First-principles data

Q: What does rev-vdW-DF2 give for AlCpCl2 adsorbed on Al/Cu-terminated η2-CuAl(001) (axes b < c < a) (remark: this method missed its lab check)?
A: The adsorbate binding energy (negative = attractive) is -2.27 eV and the formation energy taking Al(s), CH<sub>4</sub>(g), HCl(g) and H<sub>2</sub>(g) as the reference states is 1.39 eV.

Task: estimate the r2SCAN+rVV10//rev-vdW-DF2 result for Mo(acac)3 adsorbed on Mo(110) precovered with 4.6 CH3 per nm² (1.75 nm² cell, acac: acetylacetonate) (remark: the same calculation in rev-vdW-DF2 missed its lab check on clean surfaces).
Answer: adsorbate binding energy (negative = attractive) -3.52 eV and adsorption energy relative to that on the clean surface (positive = destabilized) 3.76 eV

Task: estimate the rev-vdW-DF2 result for Co/Si-terminated CoSi(100) precovered with 1.9 (EtCp) per nm², with SiH<sub>3</sub>N(CH<sub>3</sub>)<sub>2</sub> adsorbed (1.56 nm² surface supercell) (remark: this method missed its lab check on clean surfaces; an adsorbed state may be short-lived; it may split as it lands).
Answer: adsorbate binding energy (negative = attractive) -1.42 eV

Q: What does r2SCAN+rVV10//rev-vdW-DF2 give for Ni(iPr-amd)2 adsorbed on Ni/Si-terminated NiSi(010) (axes b < a < c) (iPr-amd: N,N'-diisopropylacetamidinate) (remark: the same calculation in rev-vdW-DF2 missed its lab check; the surface itself rearranges)?
A: The adsorbate binding energy (negative = attractive) is -4.10 eV and the formation energy taking Ni(s), CH<sub>4</sub>(g), NH<sub>3</sub>(g) and H<sub>2</sub>(g) as the reference states is 12.74 eV.

Q: What does rev-vdW-DF2 give for SiH<sub>3</sub>CH<sub>3</sub> on silicon-terminated tetragonal MoSi<sub>2</sub>(112) with a pre-existing C<sub>6</sub>H<sub>6</sub> coverage of 1.8 per nm² (1.65 nm² surface supercell) (remark: this method missed its lab check on clean surfaces)?
A: The adsorbate binding energy (negative = attractive) is -0.42 eV.

Task: estimate the rev-vdW-DF2 result for Si2H6 adsorbed on Si-terminated PtSi(011) (axes b < a < c) precovered with 4.4 PF3 per nm² (1.58 nm² surface supercell) (remark: this method missed its lab check on clean surfaces; the layer rearranges into a lower form than its reference; the search may have missed a lower arrangement of the layer).
Answer: adsorbate binding energy (negative = attractive) -0.23 eV and adsorption energy relative to that on the clean surface (positive = destabilized) 0.11 eV

Task: estimate the rev-vdW-DF2 result for SiH2I2 adsorbed on Si/Ti-terminated Ti5Si3(0001) (remark: this method missed its lab check; the program warned about an electronic state; an adsorbate has partly split; some starts fell apart, so it may be short-lived).
Answer: adsorbate binding energy (negative = attractive) -3.17 eV and formation energy (gas-phase references: HI, SiH<sub>4</sub>, H<sub>2</sub>) -4.50 eV

Task: estimate the rev-vdW-DF2 result for CH<sub>3</sub> on Si-terminated CoSi<sub>2</sub>(111) with 1.3 iPr-amd nm⁻² preadsorbed (1.49 nm² cell, iPr-amd: N,N'-diisopropylacetamidinate) (remark: this method missed its lab check on clean surfaces).
Answer: adsorbate binding energy (negative = attractive) -2.25 eV